[RPBE//rev-vdW-DF2] the reaction PF* → F* + P* on Ru(0001) (remark: not checked against measurements): energy of reaction with all species adsorbed separately = 0.21 eV
[RPBE//rev-vdW-DF2] HCOOH* + O* → HCOO* + OH* on Mo(321) (remark: not checked against measurements): energy of reaction with all species adsorbed separately = -0.82 eV